DFT results

polar orthorhombic (Pca21) ZrO2 with La on 6.25% of the cation sites, Y on 6.25% of the cation sites and compensating vacancies on 3.12% of the O sites, stress-free, one quasi-random Zr28La2Y2O62 cell, single domain, axis 1 the long one and 3 along the polarization as counted from fluorite
functional: DFT (r2SCAN)
remark: not checked against measurements; the polar phase is strongly distorted
e31: 0.39 C m⁻²
e32: -0.96 C m⁻²
e15: 0.03 C m⁻²
e24: 0.93 C m⁻²

polar orthorhombic (Pca21) ZrO2 with Ga on 6.25% of the cation sites and compensating vacancies on 1.56% of the O sites, (001) film at -2% biaxial strain, one quasi-random Zr30Ga2O63 cell, single domain, axis 1 the long one and 3 along the polarization as counted from fluorite
functional: r2SCAN+rVV10
remark: not checked against measurements
e31: -0.13 C m⁻²
e32: -2.01 C m⁻²
e15: 0.06 C m⁻²
e24: 1.06 C m⁻²

Hf0.5Zr0.5O2 in the polar orthorhombic Pca2_1 structure with Gd replacing 12.5% and Ce replacing 6.25% of the cations, charge-balanced by vacancies on 3.12% of the O sites, unstressed, one Hf13Zr13Gd4Ce2O62 special quasi-random structure, single-domain, long axis labelled 1, positive 3 along the polarization relative to the fluorite parent phase
functional: DFT (r2SCAN)
remark: not checked against measurements; the polar phase is strongly distorted; a more distorted form of the stress-free polar phase is lower
e31: 0.89 C m⁻²
e32: -0.28 C m⁻²
e15: 0.11 C m⁻²
e24: 0.97 C m⁻²

polar orthorhombic (Pca21) Hf0.5Zr0.5O2 with Be on 3.12% of the cation sites and compensating vacancies on 1.56% of the O sites, (001) film, -2% biaxial strain, Zr16Hf15BeO63 SQS cell, single domain, axis 1 = long axis, axis 3 ∥ P (fluorite reference)
functional: DFT (LDA)
remark: not checked against measurements
e31: -0.78 C m⁻²
e32: -1.97 C m⁻²
e15: -0.08 C m⁻²
e24: 0.87 C m⁻²

polar orthorhombic (Pca21) ZrO2 with Ba on 6.25% of the cation sites and compensating vacancies on 3.12% of the O sites, (001) film at -2% biaxial strain, one quasi-random Zr30Ba2O62 cell, single domain, axis 1 the long one and 3 along the polarization as counted from fluorite
functional: DFT (PBEsol)
remark: not checked against measurements
e31: -0.82 C m⁻²
e32: -2.22 C m⁻²
e15: -0.10 C m⁻²
e24: 0.65 C m⁻²

Ce-doped polar orthorhombic Hf0.5Zr0.5O2 (Pca2₁) with Ce on 25% of cation sites, unstressed, one Hf12Zr12Ce8O64 special quasi-random structure, single-domain, long axis labelled 1, positive 3 along the polarization relative to the fluorite parent phase
functional: hybrid DFT (HSE06)
remark: not checked against measurements; the polar phase is strongly distorted
e31: -1.14 C m⁻²
e32: -1.20 C m⁻²
e15: -0.18 C m⁻²
e24: 0.63 C m⁻²

polar orthorhombic (Pca21) ZrO2 with Gd on 6.25% of the cation sites and compensating vacancies on 1.56% of the O sites, (001) film, -1% biaxial strain, Zr30Gd2O63 SQS cell, single domain, axis 1 = long axis, axis 3 ∥ P (fluorite reference)
functional: r2SCAN+rVV10
remark: not checked against measurements
e31: 0.10 C m⁻²
e32: -1.74 C m⁻²
e15: 0.08 C m⁻²
e24: 0.97 C m⁻²

wurtzite AlN doped with 16.7% B on the cation sites, (0001) film, εxx = εyy = -1%, single SQS cell (Al40B8N48), single ferroelectric domain
functional: DFT (r2SCAN)
remark: not checked against measurements
e31: -0.48 C m⁻²
e15: -0.24 C m⁻²
e31,eff of a substrate-clamped thin film: -0.65 C m⁻²

polar orthorhombic (Pca21) HfO2 with Sr on 3.12% of the cation sites and compensating vacancies on 1.56% of the O sites, (001) film at -3% biaxial strain, one quasi-random Hf31SrO63 cell, single domain, axis 1 the long one and 3 along the polarization as counted from fluorite
functional: DFT (PBEsol)
remark: not checked against measurements
e31: -0.59 C m⁻²
e32: -1.65 C m⁻²
e15: 0.04 C m⁻²
e24: 0.78 C m⁻²

polar orthorhombic (Pca21) Hf0.5Zr0.5O2 with Sc on 12.5% of the cation sites and compensating vacancies on 3.12% of the O sites, (001) film at -2% biaxial strain, one quasi-random Hf14Zr14Sc4O62 cell, single domain, axis 1 the long one and 3 along the polarization as counted from fluorite
functional: DFT (PBEsol)
remark: not checked against measurements; the polar phase is strongly distorted
e31: 1.78 C m⁻²
e32: -1.43 C m⁻²
e15: 0.50 C m⁻²
e24: 1.18 C m⁻²

ZrO2 in the polar orthorhombic Pca2_1 structure with Y replacing 6.25% and Si replacing 3.12% of the cations, charge-balanced by vacancies on 1.56% of the O sites, unstressed, one Zr29Y2SiO63 special quasi-random structure, single-domain, long axis labelled 1, positive 3 along the polarization relative to the fluorite parent phase
functional: DFT (PBEsol)
remark: not checked against measurements
e31: -0.45 C m⁻²
e32: -1.09 C m⁻²
e15: 0.09 C m⁻²
e24: 0.86 C m⁻²

polar orthorhombic (Pca21) ZrO2 with Ti on 25% of the cation sites, stress-free, one quasi-random Zr24Ti8O64 cell, single domain, axis 1 the long one and 3 along the polarization as counted from fluorite
functional: r2SCAN+rVV10
remark: not checked against measurements
e31: -5.96 C m⁻²
e32: -4.19 C m⁻²
e15: -0.92 C m⁻²
e24: 0.38 C m⁻²